DFT results

* α-quartz SiO2, fluorine-hafnium pair (F_O–Hf_Si), in its lowest form at each charge: DD-r2SCAN (remark: not checked against measurements) relaxation volume (charge -1, Fermi level at the valence band top) 32.1 Å³, relaxation volume (charge -1, Fermi level at the conduction band bottom) 11.4 Å³, slope of the formation energy with tensile biaxial strain in the (001) plane (charge -1, Fermi level at the valence band top) -142 meV/%, slope of the formation energy with tensile strain under uniaxial stress along [100] (charge -1, Fermi level at the valence band top, minimum over orientations) -119 meV/%, slope of the formation energy with tensile strain under uniaxial stress along [100] (charge -1, Fermi level at the valence band top, maximum over orientations) -1 meV/%
* diamond-cubic Ge, indium-lithium pair (In_Ge–Li_i), in its lowest form at each charge: HSE06 relaxation volume (charge 0) 17.5 Å³, slope of the formation energy with tensile biaxial strain in the (001) plane (charge 0) -103 meV/%, slope of the formation energy with tensile strain under uniaxial stress along [110] (charge 0, minimum over orientations) -57 meV/%, slope of the formation energy with tensile strain under uniaxial stress along [110] (charge 0, maximum over orientations) -44 meV/%